First-principles data

When a carbon substitutional on oxygen paired with a missing oxygen atom in bixbyite indium sesquioxide (q = 0, point group C1) is calculated with HSE06 at r2SCAN's lattice (remark: the defect has a further local mode, which wasn't calculated), the ⟨d(C–In)⟩ over 3 In neighbors of the defect C is 2.123 Å.
When Sr4Bi3 (I-43d) (r2SCAN structure) is calculated with r2SCAN+SOC + Boltzmann transport with a constant mean free path (remark: the same calculation in r2SCAN missed its lab check; without dispersion, so weakly bound layers or chains may lie too far apart), the apparent Hall density at T = 295 K based on the magnitude of the average RH is 0.473 ×10²² cm⁻³ and the μ_Hall/ℓ (T = 295 K, MFP ℓ in nm) is 1.76 cm²/Vs.
We ran PBE0-D3(BJ)/SMD//B3LYP-D4 on the aqueous cleavage of the Ge-Ge bond of Ge(OH)3-GeH3 (a cluster model of germanium) by OH⁻ (3 further explicit waters, etchant at 1 mol/L, associative path) (remark: this method missed its lab check; the change with temperature is unreliable; ωB97M-V's barriers for Ge and SiGe are far above those from measured etch rates) and found that its log10 of the pseudo-first-order Eyring rate constant per bond in s⁻¹ at 80 °C and 1 mol/L etchant is 0.2.
When an O atom (bonded to 3 Ga; to 4 Ga without the defect; 3.32 Å from the defect) at interstitial H (charge +1; as a hydroxyl; nearest metals Ga at 2.5 Å, Ga at 2.6 Å, Ga at 2.9 Å, Ga at 3.0 Å and Ga at 3.3 Å) in amorphous Ga2O3 is calculated with LAK on r2SCAN geometries (remark: such values missed their lab check; a learned potential made the glass), the ¹⁷O C_Q is 2.65 MHz.
We ran DFT (r2SCAN) on a Zn atom (bonded to 5 O; 3.18 Å from the defect) at interstitial H (charge -1; as H on metal; nearest metals In at 1.8 Å, Zn at 2.0 Å, In at 2.8 Å, Ga at 2.9 Å and Zn at 3.2 Å) in amorphous multicomponent oxide with In, Ga and Zn cations in a mole ratio of 1:3:2 (remark: not checked against measurements; a learned potential made the glass; usually not the lowest form at this charge; without the cell's charged background, about 0.2 eV higher per unit of positive charge; with the core hole its sign may differ) and found that its initial-state Zn 1s core-level binding energy shift relative to the Zn average in the defect-free film is -0.51 eV and its ΔEB(Zn 1s, initial state) with respect to the same site in the defect-free cell is 0.13 eV.
We ran ωB97M-V//r2SCAN+rVV10 on CF₂ at the clean hexagonal La₂O₃(0001) surface (molecular adsorbate, areal density 0.83 nm⁻²) (remark: not checked against measurements; at best metastable, as a reacted form is lower in r2SCAN+rVV10) and found that its binding energy to the surface (negative if bound) is -1.82 eV.
When an In atom (bonded to 6 O at 2.11 to 2.36 Å) in amorphous InGaZnO4 (cooled at 270 K/ps) (defect-free, quenched sample 7) is calculated with r2SCAN with semicore states (remark: such values missed their lab check, which had only other elements; a learned potential made the glass; the sign means little, as η is near 1), the ¹¹⁵In quadrupolar coupling constant C_Q is 145 MHz.
When scission of surface-bound CCHCHC(C)C into surface-bound CCHCHCC and a carbon adatom on Ir(211) is calculated with rev-vdW-DF2, the r‡(C–C), breaking bond is 2.27 Å, the ν‡ (magnitude of the imaginary frequency, fixed slab) is 247 cm-1, the total net Bader charge of the adsorbed species in the TS geometry is -0.91 e and the ΔE_ZPE‡ for the forward reaction is -0.06 eV.
When the reaction RuCp2 → Ru(C5H5)* + C5H5* (RuCp2 = bis(cyclopentadienyl)ruthenium) on a-TiO₂ with an OH site density of 4.1 sites/nm² (1.46 nm² periodic slab model) is calculated with HSE06-D3(BJ)//r2SCAN+rVV10 (remark: r2SCAN+rVV10 missed its lab check on barriers; a higher saddle may lie on the way; one patch of a glass that a learned potential made; the saddle covers only part of the step), the energy barrier with respect to the adsorbed state is 2.51 eV and the transition-state energy referenced to the reactants at infinite separation is 1.27 eV.
When the third intermediate in the aqueous cleavage of the Si-O bond of Si(OH)2-O in the ring Si(OH)2O(SiH2O)4 (a cluster model of SiO2) by water (3 further explicit waters, in pure water, associative path; at this point: adduct) is calculated with ωB97M-V/SMD//B3LYP-D4, the Si-O Wiberg bond order (bond to the leaving group) is 0.34, the IAO partial charge of the central Si is 1.88 e and the IAO atomic charge on the departing O atom is -0.85 e.
We ran B3LYP-D4/C-PCM on the second transition state in the aqueous cleavage of the Si-O bond of SiH2(OSiH3)-OSiH3 (a cluster model of hydrogen silsesquioxane) by water (3 further explicit waters, in pure water, associative path; at this point: H transfer) and found that its length of the Si–O bond to the leaving group is 1.774 Å and its modulus of the imaginary frequency ωi is 448 cm-1.
We ran DFT (r2SCAN) on an O atom (bonded to 3 In; 3.99 Å from the defect) at interstitial H (charge -1; as a hydroxyl; nearest metals Ga at 2.4 Å, Zn at 2.5 Å, In at 2.6 Å, Zn at 2.7 Å and Ga at 3.1 Å) in amorphous multicomponent oxide with In, Ga and Zn cations in a mole ratio of 2:1:1 (remark: such values missed their lab check; a learned potential made the glass; metals trap two of the electrons, and in HSE06 such forms are almost never as stable as charge +1; includes a lasting rearrangement of the glass; the sign means little, as η is near 1) and found that its ¹⁷O C_Q is 5.12 MHz and its quadrupolar asymmetry parameter ηQ is 0.93.
When the reaction Ru(Me-amd)2(CO)2* → Ru(CH3NC(CH3)NCH2)(Me-amd)(CO)2* + H* on Ru(0001) precovered with 10.1 H per nm² (1.59 nm² cell, Me-amd: N,N'-dimethylacetamidinate) is calculated with harmonic transition-state theory on rev-vdW-DF2 (remark: this method missed its lab check on clean surfaces' barriers; the search may have missed a lower arrangement of the layer; any barrier to entering the layer is left out; may be too fast, as any rise to the separated fragments isn't counted), the common logarithm of the reaction probability per surface collision from the gas phase at 300 °C, layer blocking not included is 0.0.
We ran r2SCAN with semicore states on an O atom (bonded to 1 Ga and 3 Zn at 1.97 to 2.03 Å) in amorphous multicomponent oxide with In, Ga and Zn cations in a mole ratio of 3:1:2 (pristine, quenched model 3) (remark: such values missed their lab check; a learned potential made the glass) and found that its ¹⁷O C_Q is -2.59 MHz.
When a 5-layer stack of MoS2 in AbA CaC AbA BcB CaC stacking (stacking sequence read from the bottom up, capital letters denote anions) is calculated with rev-vdW-DF2 with spin-orbit coupling (remark: not checked against measurements), the E_CBM(0.56 Γ→K) − E_vac (top side) is -4.732 eV, the layer-projected weight of the conduction band minimum (CBM) on layer 1 from the bottom is 14 %, the layer-projected weight of the conduction band minimum (CBM) on layer 2 from the bottom is 44 %, the layer-projected weight of the conduction band minimum (CBM) on layer 3 from the bottom is 30 %, the layer-projected weight of the conduction band minimum (CBM) on layer 4 from the bottom is 10 % and the layer-projected weight of the conduction band minimum (CBM) on layer 5 from the bottom is 2 %.
When the removal of one surface atom as NO(g) on O adsorbed on clean TiN(100), coverage 22.4 nm⁻² (in-plane supercell area: 0.71 nm2) is calculated with r2SCAN+rVV10 (remark: not checked against measurements; a rebuilt layer, which a real surface needn't reach; an upper bound; the slab may be too thin), the energy cost of removal at the easiest site found, with any ligands abstracted from the surface is 5.66 eV.